DFT results

α-Cs3Sb2Cl9 (P321), -0.75% biaxial strain in the (11-20) plane by DFT-PBE → out-of-plane strain ε⊥ for the (11-20) orientation 0.665 %